Simulation summary

compound; case; method; remark; Ga 1s binding energy shift in the initial-state approximation, relative to the Ga mean in the pristine film [eV]; Ga 1s BE shift (initial state only, same atom, defective minus pristine) [eV]
amorphous InGaZnO4 of low density (5.53 g/cm³); "Ga atom (neighbours O at 1.76, 1.77 and 1.80 Å; nearest metal Ga at 2.94 Å; 2.39 Å from the defect) at an O vacancy (charge +2; the missing O was bonded to 1 In, 1 Ga and 2 Zn; nearest metals Ga at 2.4 Å, In at 2.5 Å, Zn at 2.5 Å, Zn at 2.8 Å and Ga at 3.2 Å)"; DFT-r2SCAN; "not checked against measurements; a learned potential made the glass; without the cell's charged background, about 0.2 eV higher per unit of positive charge; with the core hole its sign may differ"; 1.03; 1.39